DFT results

formula  space group  case  theory  remark  result
zinc-blende GaAs  F-43m  Zn on Ga's site next to a vacancy of As, net spin 0 μB at charge 0 and 1 μB at charge -1, in a metastable form at charge 0  HISS  one charge is never the lowest (negative U); such values missed their lab check  lattice relaxation energy in charge state 0, starting from the relaxed structure of charge state -1 0.44 eV; Huang–Rhys S of the final charge state 0 after a vertical transition at the geometry of charge state -1 33; effective mode energy in charge state 0, one-dimensional 0/-1 configuration coordinate 13 meV; lattice relaxation energy in charge state -1, starting from the relaxed structure of charge state 0 0.50 eV; Huang–Rhys S of the final charge state -1 after a vertical transition at the geometry of charge state 0 36; effective mode energy in charge state -1, one-dimensional 0/-1 configuration coordinate 14 meV
diamond cubic Si  -  vanadium interstitial next to a gold substitutional, total spin moment of 2 μB in the +2 charge state and 1 μB in the +1 charge state  HISS  may be a broken-symmetry spin state; such values missed their lab check  lattice relaxation energy in charge state +2, starting from the relaxed structure of charge state +1 0.11 eV; Huang–Rhys S of the final charge state +2 after a vertical transition at the geometry of charge state +1 4.9; effective mode energy in charge state +2, one-dimensional +2/+1 configuration coordinate 23 meV; lattice relaxation energy in charge state +1, starting from the relaxed structure of charge state +2 0.11 eV; Huang–Rhys S of the final charge state +1 after a vertical transition at the geometry of charge state +2 4.9; effective mode energy in charge state +1, one-dimensional +2/+1 configuration coordinate 23 meV
monoclinic O2Zr  -  Pd_Zr, spin-polarized, total moment 2 μB at charge state +2 and 1 μB at charge state +1, not the lowest-energy structure but a metastable one at charge state +2  HISS  the same atoms are lower as another defect; from an extrapolated curve; such values missed their lab check  lattice relaxation energy in charge state +2, starting from the relaxed structure of charge state +1 1.29 eV; Huang–Rhys S of the final charge state +2 after a vertical transition at the geometry of charge state +1 33
β-N4Si3  -  nearest-neighbor Ti_Si–C_Si pair, spin-polarized, total moment 1 μB at charge state +1 and 0 μB at charge state 0, not the lowest-energy structure but a metastable one at charge state 0  DD-r2SCAN  such values missed their lab check  lattice relaxation energy in charge state +1, starting from the relaxed structure of charge state 0 0.95 eV; Huang–Rhys S of the final charge state +1 after a vertical transition at the geometry of charge state 0 14; effective mode energy in charge state +1, one-dimensional +1/0 configuration coordinate 61 meV; lattice relaxation energy in charge state 0, starting from the relaxed structure of charge state +1 1.01 eV; Huang–Rhys S of the final charge state 0 after a vertical transition at the geometry of charge state +1 14; effective mode energy in charge state 0, one-dimensional +1/0 configuration coordinate 66 meV